Computed values

hydroxyl-covered monoclinic HfO₂(1̄11) with OH densities of 2.3 nm⁻² (terminal) and 2.3 nm⁻² (bridging), Si atom (bonded to 2 F, and to O and Hf of the surface) of intact adsorbed SiF2, adsorbed at a surface density of 0.76 × 10¹⁴ per cm² by r2SCAN ΔSCF on r2SCAN+rVV10 geometries (remark: its lab check passed, but had no case like this) => BE(Si 2p3/2) relative to E_vac of the surface prior to adsorption (single-line experimental calibration) 107.13 eV
amorphous Ga-Zn-O with Ga:Zn = 1:1, O atom (neighbours Ga at 1.81 Å (which has 4 O), Ga at 1.85 Å (4 O), Zn at 1.98 Å (5 O)), quenched, defect-free, sample ID 1, 1 eV broadening applied, energy calibrant: measured ZnO peak by r2SCAN with a full core hole (remark: not checked against measurements; a learned potential made the glass) => σ_peak (O K-edge absorption, 1st of 2 peaks) 1.04 Mb, O K-edge absorption cross section at the 2nd of 2 peaks 0.68 Mb
quartz (SiO₂) (P3₂21), Na–N complex (Naᵢ–N_{O}), charge +1, spin 1/2, about C1 symmetry, nucleus: O with 2 Si at 1.59 to 1.62 Å, 2.74 Å from the atom with the most spin by r2SCAN on HSE06 geometries (remark: in a test radical the isotropic part was over 25% off the all-electron value) => ¹⁷O isotropic hyperfine coupling constant -1.45 MHz, anisotropic part b of the ¹⁷O hyperfine interaction (A∥ = a_iso + 2b) -2.96 MHz
TiSi (titanium silicide) (Pnma), S at a vacancy trap on the Si sublattice, S adjacent to 7 Ti and 2 Si, including the cost of creating the Si vacancy, relative to gas-phase S₂ and pure silicon by RPBE on rescaled r2SCAN geometries (remark: not checked against measurements) => solution energy without ZPE correction 0.09 eV, solution energy E_sol with r²SCAN ZPE 0.11 eV
the gas-phase dissociative ionization e⁻ + Mg(OH)(hfac) → Mg(OH)⁺ + hfac + 2 e⁻, hfac: hexafluoroacetylacetonato by r2SCAN-D4//ωB97X-D3(BJ) (remark: not checked against measurements) => thermodynamic energy threshold E_thr at 0 K 12.75 eV
(CH₃)₃CNH₂(a) → (CH₃)₃CNH(a) + H(a) on the Mo(110) surface with a preadsorbed oxygen density of 10.7 atoms/nm², slab area 1.12 × 10⁻¹⁴ cm² per cell by RPBE//rev-vdW-DF2 (remark: the layer has a lower arrangement that the search missed; the barrier may be too high, as the path starts above the reactants' lowest state; the layer rearranges into a higher form than its reference, and a lower one may exist) => activation energy (Ea) relative to the adsorbed reactant state 1.62 eV, change in apparent activation energy relative to the clean surface, both measured from the gas phase 0.83 eV
NbAl3 (I4/mmm), dissolved Zr, rich limits set by the pure elements or spontaneous vacancies, ignoring other compounds by PBEsol on r2SCAN geometries (remark: the same calculation in r2SCAN missed its lab check) => equilibrium activation energy Q for diffusion via Al vacancies in the Nb-rich limit, measured from its lowest-energy site 3.24 eV, Al-rich equilibrium activation enthalpy of diffusion via V_Al, with its most stable site as the zero of energy 6.07 eV
bare monoclinic ZrO2(-111), Cl atom (bonded to Cl) of intact adsorbed Cl2, coverage 0.75 per nm² by r2SCAN on r2SCAN+rVV10 geometries (remark: at best metastable, as a reacted form is lower; less sure, as electrons probably drifted into a level that the hole pulls down) => Cl Bader charge (core-hole state, incl. hole charge) 0.30 e, core-hole-induced increase in the adsorbate's Bader electron count (overestimates CT) 0.53
hexagonal La₂O₃ (P3̄m1), Ge–Ge complex (Ge_{La}–Ge_{La}), charge -1, spin 1/2, about C1 symmetry, nucleus: Ge with 3 O at 1.93 to 1.97 Å, part of the defect, 4.18 Å from the atom with the most spin by PBEsol on HSE06 geometries (remark: this charge is never the stable one) => ⁷³Ge quadrupolar coupling constant 56.3 MHz, Voronoi spin population of the atom 0.000 electrons
interstitial O near the SiO₂/Si₀.₇₅Ge₀.₂₅(001) interface, with the Si₀.₇₅Ge₀.₂₅ strained to Si, 1.8 Å into the Si0.75Ge0.25 from interface 1, bonded to 2 Si at charge 0, bonded to 2 Si at charge -2, Fermi level at the VBM of Si0.75Ge0.25, against O2 molecules by DFT-r2SCAN (remark: one site in one model; its depth differs with its charge; not checked against measurements) => E_f (q = -2) 0.22 eV
amorphous In-Zn-O with In:Zn = 1:3, O atom (of a hydroxyl; neighbours Zn at 2.06 Å (which has 4 O), Zn at 2.07 Å (4 O), In at 2.18 Å (6 O); H at 0.979 Å; 0.98 Å from the defect) at interstitial H (charge +1; as a hydroxyl; nearest metals Zn at 2.3 Å, Zn at 2.5 Å, Zn at 2.5 Å, Zn at 2.5 Å and In at 2.6 Å) by LAK on r2SCAN geometries (remark: such values missed their lab check; a learned potential made the glass) => ¹⁷O quadrupolar coupling constant C_Q -6.05 MHz, asymmetry parameter of the nuclear quadrupole interaction 0.46
amorphous In-Ga-Zn-O (In:Ga:Zn = 2:3:1), Ga atom (neighbours O at 1.75, 1.78 and 1.83 Å; nearest metal Ga at 3.16 Å; 2.06 Å from the defect) at an O vacancy (charge +2; the missing O was bonded to 2 In and 1 Ga; nearest metals In at 1.7 Å, Ga at 2.1 Å, In at 2.5 Å, Ga at 2.8 Å and Zn at 3.0 Å) by LAK on r2SCAN geometries (remark: such values missed their lab check; a learned potential made the glass; includes a lasting rearrangement of the glass) => ⁷¹Ga NMR quadrupolar coupling parameter C_Q 63.2 MHz, asymmetry parameter of the nuclear quadrupole interaction 0.26